r2SCAN+SOC gives the (001) surface of V11Pt [Immm] (18.7 Å film) an electronic density of states near the Fermi level (within about 0.2 eV) of 1.101 states/eV per atom.

DFT-r2SCAN gives the (10-10) surface of MoTiN2 [P-3m1] (9.8 Å slab) a nearest-neighbor distance averaged over all atoms of 2.081 Å, a distance between the top and bottom atomic planes of the slab of 8.708 Å and a shortest nearest-neighbor distance of 1.963 Å.

MACE-MPA-0 (machine-learned potential) gives Ge substituting for Al (site 3 of 4) in In3Al4P6As [Cm] (1 in 12) a substitutional energy of 1.49 eV.

HISS predicts that the point defect Mg_{Ga} (next to 1 In and 3 Se) in ordered In0.5Ga0.5Se [P-6m2] (1-in-12 replacement) has a calculated largest gap near EF of 1.005 eV, a calculated highest occupied to lowest unoccupied eigenvalue gap of 0.251 eV, a M_tot per cell of 1 μB and a largest atomic spin magnetic moment of 0.149 μB.

vdW-DF-cx predicts that SnNbHf [I4/mmm] has an electronic density of states near the Fermi level (within about 0.2 eV) of 0.535 states/eV per atom.

DFT-PBEsol predicts that the point defect Ca_{Ba} in Ti3SrBa2O9 [Cm] (1-in-4 replacement) has a lattice constant a of 5.601 Å, a lattice parameter b of 16.74 Å, a lattice parameter c of 3.910 Å, an average bond length at the dopant site (12 nearest neighbors) of 2.782 Å and a change in cell volume per atom of -1.435 %.

r2SCAN+rVV10 predicts that the point defect Ge_{Ni}^{0} in Ni4Sr3Ge4 [I-43m] (33-atom supercell) has an electronic density of states near the Fermi level (within about 0.4 eV) of 0.538 states/eV per atom.

TASK predicts that LiCO2 [P21/c] has a calculated largest gap near EF of 4.695 eV and a calculated highest occupied to lowest unoccupied eigenvalue gap of 4.695 eV.